SrTa2O6 (P-31m) by HSE -> electronic permittivity 3.55, lowest optical vibration at Γ 22 cm⁻¹, highest vibration at Γ, with the longitudinal shift 781 cm⁻¹